Simulation summary

compound & symmetry & functional & m$_{spin}$(Co) [μB] \\
\hline
LaCoGe3 & I4mm & r²SCAN & 0.00 \\
Co2TiGa & Fm-3m & AM05 & 0.54 \\